First-principles data

1. BaVS3 (barium vanadium sulfide) (space group C222_1), (110)-oriented surface, 11.4 Å film: HSE06 (remark: doubtful: the result may have an error that comes from the set-up or the analysis) VBM depth below vacuum 4.81 eV
2. (100) Cl4 H1 Na5 surface (space group I4/mmm), 7.8 Å film: PBEsol VBM depth below vacuum 5.19 eV